bare (100) face of W, one impact of a neutral 15 eV He atom, incident along the normal, on a line that passes 1.21 Å from W at the top and 1.58 Å from W at the top, slab at 0 K, at the moment of the greatest force on the projectile by r2SCAN molecular dynamics (remark: one trajectory, not a mean) -> force on the projectile 28.5 eV/Å, distance from the projectile to the nearest W atom 1.24 Å, depth of the projectile (below the host's highest atom, negative above it) 0.85 Å, kinetic energy of the projectile 0.96 eV
bare Pt(111), one impact of a neutral 4 eV Xe atom, incident at 45° from the normal, on a line that passes 0.88 Å from Pt at the top and 1.29 Å from Pt at the top, slab at 0 K, at the moment of the greatest force on the projectile by r2SCAN molecular dynamics (remark: one trajectory, not a mean) -> force on the projectile 7.1 eV/Å, distance from the projectile to the nearest Pt atom 2.29 Å, depth of the projectile (below the host's highest atom, negative above it) -1.99 Å, kinetic energy of the projectile 1.65 eV
Si(100)-(2×1), with one Cl on each dimer atom, one impact of a neutral 50 eV Ar atom, incident along the normal, on a line that passes 0.51 Å from Cl 1.9 Å above the top and 0.27 Å from Si at the top, slab at 0 K, at the moment of the greatest force on the projectile by r2SCAN molecular dynamics (remark: one trajectory, not a mean) -> force on the projectile 61.8 eV/Å, distance from the projectile to the nearest Cl atom 1.40 Å, depth of the projectile (below the host's highest atom, negative above it) -2.99 Å, kinetic energy of the projectile 19.02 eV